DFT results

CuScY(110) surface (space group I4mm), 9.4 Å film by SOGGA (remark: doubtful: it includes the strain energy of another functional's geometry) -> surface energy 1.19 J m⁻²
CaGeZn(11-20) surface (space group P-6m2), 8.4 Å film by PBEsol -> surface energy 1.11 J m⁻²
CoNa3O2(100) surface (space group P42/mnm), 4.6 Å film by HSE06 -> surface energy 0.47 J m⁻²
Pt6AuCu5 (space group Immm), (001) surface, 11.6 Å film by r2SCAN -> surface energy 2.04 J m⁻²